When La2AuAl2 (C2/m) is calculated with r2SCAN, the interband ε<sub>2</sub> at 3 eV is 9.2 and the interband ε<sub>2</sub> at 5 eV is 7.7.